First-principles data

formula, space group, case, method, remark, result
δ′-Ti2N, -, "Ta atom occupying a Ti lattice site, site fraction 1/20", optB88-vdW, doubtful: it includes the strain energy of another functional's geometry, energy of substitution 0.8 eV
Hf2ZrTaS8, No. 12, -, rVV10, -, DOS near E_F (about ±0.4 eV) 0.322 states/eV per atom